Simulation summary

bare Ru(0001) surface, dimethylbis(methylcyclopentadienyl)hafnium adsorbed on a full inhibitor layer of butanethiol (bound by BuSH → C4H9S* + ½ H2; 5.7 per nm²), 1.57 nm² cell by r2SCAN+rVV10 -> shortest distance from the molecule's Hf to an inhibitor's H 3.23 Å, height of the precursor Hf atom above the topmost heavy atom of the undisturbed layer 3.4 Å, Bader charge of the adsorbate 0.01 e
bare Cu(111) surface, bis(cyclopentadienyl)dimethylhafnium adsorbed on a full inhibitor layer of butanethiol (bound by BuSH → C4H9S* + ½ H2; 6.1 per nm²), 1.48 nm² cell by r2SCAN+rVV10 -> shortest distance from the molecule's Hf to an inhibitor's H 3.50 Å, height of the precursor Hf atom above the topmost heavy atom of the undisturbed layer 4.3 Å, Bader charge of the adsorbate 0.00 e
Si0.5Ge0.5(100) surface in which each Si–Ge dimer has OH on Si and H on Ge, with the OH alternating between the two sides of the row, HfCl4 adsorbed on a full inhibitor layer of (dimethylamino)trimethylsilane (bound by SiMe3(NMe2) + H* → SiC3H9* + C2H7N; 3.3 per nm²), 1.22 nm² cell by r2SCAN+rVV10 (remark: one random arrangement of the alloy) -> shortest distance from the molecule's Hf to an inhibitor's H 3.31 Å, height of the precursor Hf atom above the topmost heavy atom of the undisturbed layer 2.9 Å
bare W(110) surface, tetrakis(dimethylamido)hafnium adsorbed on a full inhibitor layer of acetone (bound by acetone → C3H5O* + ½ H2; 4.7 per nm²), 1.48 nm² cell by r2SCAN+rVV10 -> shortest distance from the molecule's Hf to an inhibitor's H 3.26 Å, height of the precursor Hf atom above the topmost heavy atom of the undisturbed layer 2.7 Å, Bader charge of the adsorbate 0.01 e